crystal	symmetry	case	theory	result
Hf2TaWN2	No. 99	-	PET-OMat-S (machine-learned potential)	shear modulus (Hill average) 81.38 GPa; Young's modulus (Hill average) 214.3 GPa; elastic constant C11 361.4 GPa; elastic constant C12 162.5 GPa; elastic constant C13 139.1 GPa; elastic constant C33 219.6 GPa
rhombohedral aluminum carbide	-	(0001)-plane biaxial strain: -1%	PBEsol	shear modulus (Hill average) 116.9 GPa; Young's modulus (Hill average) 287.4 GPa; elastic constant C11 354.4 GPa; elastic constant C12 136.2 GPa; elastic constant C13 58.96 GPa
chalcopyrite copper aluminum diselenide	No. 122	-	PBEsol	shear modulus (Hill average) 29.48 GPa; Young's modulus (Hill average) 77.98 GPa; elastic constant C11 97.89 GPa; elastic constant C12 59.68 GPa; elastic constant C13 61.61 GPa; elastic constant C33 98.45 GPa
NbMo2	I4/mmm	-	PET-OMAD-S (machine-learned potential)	shear modulus (Hill average) 79.21 GPa; Young's modulus (Hill average) 212.6 GPa; elastic constant C11 376.4 GPa; elastic constant C12 147.1 GPa; elastic constant C13 151.0 GPa; elastic constant C33 362.7 GPa